## gas-phase dissociative ionization e⁻ + AlMe(vinyl) → AlMe⁺ + C2H3 + 2 e⁻
CCSD(T)//ωB97X-D3(BJ) results
remark: not checked against measurements
thermochemical reaction threshold ΔE(0 K): 10.05 eV

## amorphous Ga-Zn oxide (Ga:Zn = 1:1), Ga atom (bonded to 5 O; 3.35 Å from the defect) at an O vacancy holding one H (charge +1; as H on metal; the missing O was bonded to 2 Ga and 2 Zn; nearest metals Zn at 1.8 Å, Zn at 2.0 Å, Ga at 2.5 Å, Zn at 3.0 Å and Ga at 3.0 Å)
LAK on r2SCAN geometries results
remark: such values missed their lab check; a learned potential made the glass
⁷¹Ga quadrupolar coupling constant C_Q: -25.9 MHz